Calculations on the O atom (of those within 4 Å) whose 1s level changes most at an O vacancy (charge 0) in amorphous oxide with a metal composition of In:Ga:Zn = 4:1:1 with r²SCAN (remark: such values missed their lab check; a learned potential made the glass; some sites may ionize in a larger cell; some sites aren't minima in HSE06; some sites include a lasting rearrangement of the glass) yield a size of the quadrupole coupling C_Q of ¹⁷O, mean over the 3 sites where it's bonded to 3 In of 4.87 MHz, a ¹⁷O C_Q magnitude (mean of the 3 sites with 3 In and 1 Zn neighbors) of 2.98 MHz and a size of the quadrupole coupling C_Q of ¹⁷O, mean over the 6 sites where it's bonded to 4 In of 2.34 MHz.